First-principles data

GdSc$_3$O$_6$ in P2$_1$2$_1$2$_1$ by DFT (r2SCAN) => formation energy -3.80 eV per atom
Zn$_2$MnSnO$_6$ in P1 by r2SCAN+U+rVV10 => formation energy -1.81 eV per atom
TiGe$_2$N$_4$ in R$\bar{3}$m by DFT (r2SCAN) => formation energy -0.61 eV per atom
SrAg$_2$Al in Pnma by DFT (r2SCAN) => formation energy -0.26 eV per atom
TaCo$_6$Ni in P4/mmm by DFT (r2SCAN) => formation energy -0.04 eV per atom
TiIn2Sn in P2/m by DFT (r2SCAN) => formation energy -0.19 eV per atom
Co$_2$PdPtGe$_2$ in Amm2 by DFT (r2SCAN) => formation energy -0.20 eV per atom
Cu$_4$Bi$_2$O in P$\bar{1}$ by r2SCAN+rVV10 => formation energy -0.25 eV per atom